According to r²SCAN, Ba5Ta2O9Cl2 in P63/mmc has an electrons per atom (filled shells, Cl 3p) of 5.8 and a band centre from the valence band top (filled shells, Cl 3p) of -2.34 eV.
At the r²SCAN level, ZrPdSb in Pnma shows an interband ε2 (3 eV) of 16 and an interband ε2 (5 eV) of 8.9.
According to HSE, LaAg5Cl8 in I-4 has a calculated least direct gap of 3.64 eV and a calculated band gap with spin-orbit coupling of 3.39 eV.
At the r²SCAN shifted to the HSE06 gap level, SrSi7N10 in Pc shows an onset of direct absorption at 1 per μm of 5.94 eV, a calculated onset above band gap of 0.61 eV, an onset of direct absorption at 10 per μm of 6.27 eV, a direct absorption at 589 nm of 0.00 per μm and an efficiency of an ideal solar cell 0.5 μm thick by direct absorption of 0.0 %.
At the r²SCAN level, Pd2AgAl in P4/mmm shows a mean Bader charge (Pd) of -1.03 e, a mean Bader charge (Ag) of 0.06 e and a mean Bader charge (Al) of 2.00 e.
According to r²SCAN, RhCu2 in Cm has a resistivity times mean free path along worst axis of 34.6 ×10⁻¹⁶ Ω m².
According to r²SCAN+rVV10 shifted to the HSE06 gap, C10H18Cl2N2O4Zn in C2/c has an onset of direct absorption at 1 per μm of 6.90 eV, a calculated onset above band gap of 0.17 eV, an onset of direct absorption at 10 per μm of 7.09 eV, a direct absorption at 589 nm of 0.00 per μm and an efficiency of an ideal solar cell 0.5 μm thick by direct absorption of 0.0 %.
At the r²SCAN level, Ni4Cu4Ga in I4/mmm shows an elastic constant (C11) of 311 GPa, an elastic constant (C12) of 79.8 GPa, an elastic constant (C13) of 147 GPa, an elastic constant (C33) of 245 GPa, an elastic constant (C44) of 108 GPa and an elastic constant (C66) of 35.1 GPa.
At the HSE level, Na3AgU2Se6 in C2/m shows a calculated least direct gap of 2.13 eV.
According to r²SCAN, ScCoIr2B2 in Cmmm has a mean Bader charge (Sc) of 1.68 e, a mean Bader charge (Co) of -0.04 e, a mean Bader charge (Ir) of -0.77 e and a mean Bader charge (B) of -0.05 e.
According to r²SCAN, V4WFe5 in P4/mmm has a mean interband ε2 from 800 to 2500 nm of 36.
According to r²SCAN+rVV10, AgBiSnS3 in P21/m has a field gradient Vzz (Sn) of 6.49 ×10²¹ V/m² and a field gradient's asymmetry (Sn) of 0.17.
At the r²SCAN+rVV10 level, Ag2CdSnTe4 in I-42m shows an electrons per atom (filled shells, Sn 5p) of 2.2, an electrons per atom (filled shells, Te 5s) of 1.8, a band centre from the valence band top (filled shells, Te 5s) of -11.38 eV, an electrons per atom (filled shells, Te 5p) of 4.6 and a band centre from the valence band top (filled shells, Te 5p) of -2.70 eV.
At the r²SCAN level, Pd15CuBi4 in P4/mmm shows a permittivity at 633 nm (ε1) of -7.2 and a permittivity at 633 nm (ε2) of 36.
At the r²SCAN level, Cu5Sn in C2/m shows a volume of 13.2 Å³/atom.
According to r²SCAN+U, Li6CuB4O10 in P1 has an electrons per atom (filled shells, Cu 3d) of 9.2, a band centre from the valence band top (filled shells, Cu 3d) of -3.20 eV, an electrons per atom (filled shells, B 2p) of 1.1, a band centre from the valence band top (filled shells, B 2p) of -4.89 eV, an electrons per atom (filled shells, O 2p) of 5.1 and a band centre from the valence band top (filled shells, O 2p) of -3.14 eV.
According to r²SCAN+U shifted to the HSE06 gap, MnP2O7 in P21 has a refractive index at 589 nm (at 42° from c) of 1.91, a refractive index at 589 nm (along b) of 2.01 and a refractive index at 589 nm (at 26° from a) of 2.06.
According to HSE, InGaF4 in C2/c has a calculated least direct gap of 2.87 eV and a calculated band gap with spin-orbit coupling of 2.86 eV.
At the r²SCAN+rVV10 level, C12H11CdN9O3 in C2 shows a field gradient Vzz (Cd) of 1.12 ×10²¹ V/m² and a field gradient's asymmetry (Cd) of 0.48.
At the r²SCAN level, Mn4Se3S2 in C2/m shows an elastic constant (C44) of 30.0 GPa, an elastic constant (C55) of 28.1 GPa, an elastic constant (C66) of 33.0 GPa, an elastic constant (C15) of 5.0 GPa, an elastic constant (C25) of 3.8 GPa and an elastic constant (C35) of 12.3 GPa.
At the r²SCAN level, ScZr2In in P4/mmm shows a permittivity at 633 nm (ε1) of -10 and a permittivity at 633 nm (ε2) of 20.
According to r²SCAN, SrPt2Be2 in Fddd has a states at the Fermi level per eV per atom of its element (Sr 4d) of 0.094 and a states at the Fermi level per eV per atom of its element (Pt 5d) of 0.034.
According to HSE, Ba2CdS2I2 in I4/mmm has a calculated least direct gap of 2.76 eV, a calculated band gap with spin-orbit coupling of 0.96 eV and a calculated least direct gap with spin-orbit coupling of 2.69 eV.
At the r²SCAN level, Hf3MnRu2 in P4/mmm shows a mean Bader charge (Hf) of 1.37 e, a mean Bader charge (Mn) of -0.89 e and a mean Bader charge (Ru) of -1.61 e.